Simulation summary

## Rb$_{2}$OsF$_{8}$ (space group Imm2)
DFT-r2SCAN results
principal component of the electric field gradient at the osmium site: -73.7 ×10²¹ V/m²
Os quadrupolar asymmetry parameter η$_{Q}$: 0.02

## BaBiF6 (space group P42/mcm)
DFT-r2SCAN results
formation energy: -2.9 eV/atom

## Cd$_{2}$Zn$_{2}$Te$_{3}$Se (space group C2)
r²SCAN+rVV10 results
root-mean-square displacement of Cd along one axis at 0 K: 0.047 angstrom
root-mean-square displacement of Zn along one axis at 0 K: 0.051 angstrom
root-mean-square displacement of Te along one axis at 0 K: 0.041 angstrom
root-mean-square displacement of Se along one axis at 0 K: 0.044 angstrom

## KNiAl2(PO4)3·2H2O (space group C2/c), at 300 K
r²SCAN+U results
cutoff frequency for 50% of the phonon heat transport: 71 cm^-1
cutoff frequency for 90% of the phonon heat transport: 392 cm^-1

## V6FeRh (space group Cmmm)
DFT-r2SCAN results
Weiss temperature θ$_{W}$: -1040 K

## YAlF$_{6}$ (space group Fm-3m), silicon atom occupying an aluminum lattice site, growth conditions giving the lowest defect formation energy
r²SCAN with HSE06 band edges results
formation energy ΔE$_{f}$ with the Fermi level at the center of the bandgap: -1.01 eV

## SrRuIr$_{2}$Ga$_{4}$ (space group R-3m)
DFT-r2SCAN results
principal component of the electric field gradient at the iridium site: -1.11 ×10²¹ V/m²
Ir quadrupolar asymmetry parameter η$_{Q}$: 0.00
magnitude of C$_{Q}$(Ir): 22.0 MHz
maximum iridium nuclear quadrupole resonance (NQR) frequency: 11.0 MHz

## CaYMn$_{4}$Ge$_{4}$ (space group P4/mmm)
r²SCAN with spin–orbit coupling results
μ$_{orb}$ of Mn (spins ∥ c): 0.012 μ_B
μ$_{orb}$ of Mn (spins ∥ a): 0.013 μ_B